DFT results

Calculations on a Si atom (in Cl2Si; bonded to 2 Cl, and to 2 O of the surface) of the adsorbed product of the step O-H* + O-SiCl3* → (O)2SiCl2* + HCl (earlier: SiCl4 binds at O-H and loses Cl as HCl) on amorphous SiO2 with 4.1 OH per nm² (coverage 0.69 per nm²) with r2SCAN ΔSCF on r2SCAN+rVV10 geometries (remark: not checked against measurements; one small patch, and a learned potential made the glass; the surface is metastable, as it has a lower form; the product may have lower forms) yield a Si 2p3/2 CLS relative to Si coordinated to 4 Cl in an isolated SiCl4 molecule of -0.67 eV, a Si 2p3/2 binding-energy shift excluding final-state relaxation, relative to Si coordinated to 4 Cl in gaseous SiCl4 of -0.34 eV and a final-state contribution to the Si 2p3/2 core-level shift relative to Si bonded to 4 Cl in gas-phase SiCl4 of -0.33 eV.
Calculations on a Si atom (in C2H8NSi; bonded to 2 H and N, and to O of the surface) of reacted SiH3(NMe2) (split into C2H8NSi (on O and Zn) and H (on Ga)) on bare, unpassivated amorphous InGaZnO4 (at a coverage of 0.86/nm²) with PBEsol ΔSCF on r2SCAN+rVV10 geometries (remark: not checked against measurements; one small patch, and a learned potential made the glass; other products may be lower) yield a core-level Si 2p3/2 binding-energy shift (relative to Si bonded to 3 H and N in gaseous SiH3(NMe2)) of 0.69 eV.
Calculations on a Si atom (bonded to 3 H and Cl) of intact adsorbed SiH3Cl on Ru(0001) with a quarter monolayer of atomic oxygen adsorbed at hcp hollows in a (2×2) arrangement (at a coverage of 0.99/nm²) with RPBE ΔSCF on r2SCAN+rVV10 geometries (remark: not checked against measurements; at best metastable, as a reacted form is lower) yield a Si 2p3/2 core-electron binding energy shift (ΔCEBE) relative to Si attached to 3 H and Cl in an isolated SiH3Cl molecule, once the adsorbate-free surface's work function is added of -1.64 eV.